Computed values

| Compound | Space group | System | Method | Remark | Result |
|---|---|---|---|---|---|
| Ba₂EuNbO₆ | I4/m | Ta substitutional on Nb, 1 in 4 | MS-PBEl | - | spin polarisation near the Fermi level 99.99 %; net spin moment of the cell 24 μB; largest spin moment on one atom 5.996 μB |
| L10 NiPt | P4/mmm | Cd substituting for Pt, 12.5% Cd | PBEsol | doubtful | spin polarisation near the Fermi level -33.16 %; net spin moment of the cell 6.689 μB; largest spin moment on one atom 0.591 μB |
| La₃Cu₂BiO₈ | P4mm | Co substitutional on Cu (site 1 of 2), 1 in 4 | r2SCAN | doubtful | spin polarisation near the Fermi level -32.42 %; net spin moment of the cell 2.906 μB |
| (1 1 0) Heusler MnPd₂In surface | - | 6.7 Å film | HSE06 | doubtful | spin polarisation near the Fermi level -18.29 % |
| corundum-type Ti2O3 | R-3c | Cr substituting for Ti, 25% Cr | PBEsol+U | - | spin polarisation near the Fermi level 51.51 %; net spin moment of the cell 2.059 μB; largest spin moment on one atom 2.831 μB |
| (101̄0) ScCo₂ surface | P6₃/mmc | 4.1 Å film | PBEsol | - | spin polarisation near the Fermi level -56.88 %; largest spin moment on one atom 1.372 μB |
| Fe₂Ga₂S₅ | P6₃/mmc | 2D sheet, 2 layers | HLE17 | not the ground state | spin polarisation near the Fermi level -97.50 %; largest spin moment on one atom 3.480 μB |
| alpha-Sr2VO4 | I4/mmm | Al substituting for V, 1 in 5 | r2SCAN | - | spin polarisation near the Fermi level 93.57 %; net spin moment of the cell 3 μB; largest spin moment on one atom 0.648 μB |